| compound | space group | case | theory | remark | result |
|---|---|---|---|---|---|
| tetragonal KFeP (001) | P4/nmm, no. 129 | - | r2SCAN+rVV10 | - | electron work function 2.09 eV |
| Bi2O2(SO4) | C2/c | - | r²SCAN | - | formation energy from the elements -1.48 eV per atom |
| triclinic Hg8Zn3CoTe12 | P1, no. 1 | - | HSE06 | - | theoretical band gap 0.88 eV |
| TiW2Re | Immm | (112) surface | RPBE | on (112), C next to Re, Ti and W, O to Ti and W | RPBE activation energy for CO* dissociation 0.55 eV; transition-state energy ETS for dissociative adsorption of CO with the RPBE functional -1.27 eV; final-state energy EFS for CO dissociation (adjacent fragments, RPBE) -3.15 eV |